Computed values

[DFT-PBEsol] alpha-PbO2-type SnO2 in Pbcn, biaxially strained by -1.5% in the (100) plane: conduction-band effective mass = 0.18 mₑ [lab value: unstrained SnO2 (P42/mnm): electron mass 0.3 m_e (density-of-states)]
[rev-vdW-DF2] MoWSeTe3 in P-6m2: conduction-band effective mass = 0.46 mₑ